Simulation summary

Compound & Symmetry & System & Theory & Remark & Result \\
\hline
aluminum arsenide & F4̄3m, No. 216 & H interstitial at the (111) ISF, q = +1 & DFT (r2SCAN) & not checked against measurements & segregation energy (on the lowest site in the fault, negative if bound, from the side of the polar fault on which the guest's energy is lower) -0.040 eV \\
hydroxylated α-Al2O3(0001), with 5.1 terminal OH and 5.1 bridging OH per nm² & - & etch step *Al + *OH + HF(g) → *Al-F + H2O(g) (HF turning OH into H2O), surface unit cell of 1.37 nm² & transition-state theory on r2SCAN+rVV10 & not checked against measurements; the products lie above the transition state & log10 of the rate constant of crossing the barrier in s⁻¹ (from the adsorbed state, 25 °C) 9.7; log10 of the rate constant of crossing the barrier in s⁻¹ (from the adsorbed state, 250 °C) 10.9; log10 of the rate constant of crossing the barrier in s⁻¹ (from the adsorbed state, 600 °C) 11.5 \\
gas-phase reaction Y(iPr-amd)3 + H2O → Y(OH)(iPr-amd)2 + HiPr-amd & - & iPr-amd: N,N'-diisopropylacetamidinato & PBE0-D3(BJ) & - & magnitude of the transition state's imaginary frequency 130 cm-1; O-H distance in the transition state (breaking bond) 1.096 Å; Y-N distance in the transition state (breaking bond) 2.894 Å; N-H distance in the transition state (forming bond) 1.422 Å; Y-O distance in the transition state (forming bond) 2.344 Å \\
amorphous InGaZnO₄ & - & O atom (bonded to 1 Ga and 2 Zn; 2.76 Å from the defect) at interstitial H (charge +1; as a hydroxyl; nearest metals In at 2.6 Å, In at 2.7 Å, Ga at 3.0 Å, Ga at 3.0 Å and Zn at 3.4 Å) & DFT (r2SCAN) & such values missed their lab check; a learned potential made the glass & quadrupole coupling C_Q of ¹⁷O 5.98 MHz; field-gradient asymmetry η 0.31 \\
the aqueous cleavage of the Si-N bond of Si(NH2)2(OH)-NHSiH3 (a cluster model of silicon nitride) by water (helped by acetic acid) & - & 3 further explicit waters, etchant at 1 mol/L, associative path & ωB97M-V/C-PCM//B3LYP-D4 & this method missed its lab check; probably overstates the barrier, as another protonated group would leave first; ωB97M-V's Si-N barriers are far below those from measured etch rates & Gibbs energy barrier at 25 °C (largest rise from the reactants or any minimum reached first) 42.9 kJ/mol; log10 of the Eyring rate per bond in s⁻¹ (25 °C, 1 mol/L of etchant) 5.3 \\
the reaction cod* → cyclo[CCH2CH2CHCHCH2CH2CH]* + H* on Ir(211) & - & cod: 1,5-cyclooctadiene & harmonic transition-state theory on RPBE//rev-vdW-DF2 & - & log10 of the forward rate constant in s⁻¹ (200 °C) 7.2; log10 of the forward rate constant in s⁻¹ (300 °C) 8.1; log10 of the forward rate constant in s⁻¹ (400 °C) 8.8; log10 of the backward rate constant in s⁻¹ (300 °C, per site at unit coverages) 4.1; log10 of the reaction probability per collision from the gas (300 °C) 0.0 \\
Zr₃O & P6₃22, No. 182 & r2SCAN-relaxed structure & r2SCAN + spin-orbit coupling + Boltzmann transport with a constant relaxation time & the same calculation in r2SCAN missed its lab check on Hall coefficients for a constant mean free path; a component's sign depends on the scattering that is assumed; so anisotropic that a polycrystal's value can lie far from the mean & ordinary weak-field Hall coefficient at 295 K (negative if electron-like) (field along a) -0.700 ×10⁻¹⁰ m³/C; ordinary weak-field Hall coefficient at 295 K (negative if electron-like) (field along c) 9.85 ×10⁻¹⁰ m³/C; ordinary weak-field Hall coefficient at 295 K (negative if electron-like) (averaged over directions) 2.82 ×10⁻¹⁰ m³/C \\
bare bixbyite Y2O3(111) & - & reaction Y* + 3 HCl(g) + PMe3(g) → Y vacancy holding 3 H + YCl3(PMe3)(g) at a top Y atom (originally bonded to 5 O), 1.94 nm² cell & rev-vdW-DF2//r2SCAN+rVV10 & not checked against measurements & overall reaction energy per atom removed -1.50 eV \\
electron-induced heterolytic cleavage InHCl₂ → InHCl⁺ + Cl⁻ in the gas phase & - & - & B2GP-PLYP-D3(BJ)//ωB97X-D3(BJ) & not checked against measurements & thermochemical threshold energy at 0 K 7.74 eV \\
polar orthorhombic (Pca21) Hf0.5Zr0.5O2 with Cr on 12.5% of the cation sites and compensating vacancies on 3.12% of the O sites & - & stress-free, one quasi-random Hf14Zr14Cr4O62 cell & r2SCAN+rVV10 & not checked against measurements & lattice constant a 5.234 Å; lattice constant b 5.016 Å; lattice constant c 5.041 Å \\
tantalum & Im3̄m, No. 229 & Ta-site Mn impurity at the screw dislocation (b = 1/2⟨111⟩), b = 1/2⟨111⟩, line direction ⟨111⟩, defect spacing of 8.5 Å along the line & DFT (PBEsol) & the same calculation in r2SCAN missed its lab check & binding energy to the dislocation (positive if they attract) 0.03 eV \\
Al substituting for Si at the coincidence interface of tetragonal MoSi2(110) with Ti-terminated TiN(111) & - & one solute atom per 0.71 nm², matched at 4:9 surface cells, rotated by 0.1°, TiN strained by 0.9% and 0.6% & DFT (PBEsol) & not checked against measurements; an idealized interface, with no sites tried inside the TiN & segregation energy from a substitutional site in bulk MoSi2 (negative if bound) (most stable site) -0.01 eV \\
t-hafnium oxide & - & Nb incorporated on the Hf sublattice & hybrid DFT (HSE06) & this method missed its lab check on levels & emission width at 300 K (hole capture at charge 0) 0.71 eV \\
ZrO₂:Mg (Pca2₁, 3.12% cation-site substitution, 1.56% of O sites vacant for charge balance) & - & εxx = εyy = +1% referred to the polar phase's (111) plane, this phase's own lowest-energy orientation, one SQS realization, Zr₃₁MgO₆₃ & r2SCAN+rVV10 & not checked against measurements & shortest edge of the pseudocubic cell 5.083 Å; middle edge of the pseudocubic cell 5.106 Å; longest edge of the pseudocubic cell 5.288 Å \\
an O vacancy near the interface of amorphous Al2O3 on amorphous SiO2 & - & 2.1 Å into the amorphous Al2O3 from interface 1, total charge +1, reaction: H in the O vacancy → the vacancy + H on a nearby anion & hybrid DFT (HSE06) & one path at one site in one model; not checked against measurements & forward barrier 2.97 eV \\
Si(100)-2×1:Cl, with a single Cl on every dimer atom & - & reaction PH3 → PH2* + H* (opening one of the surface's Si-Si bonds), 1.18 nm² surface unit cell & r2SCAN+rVV10 & not checked against measurements & reaction energy (from the separated reactants to the adsorbed products) 0.41 eV \\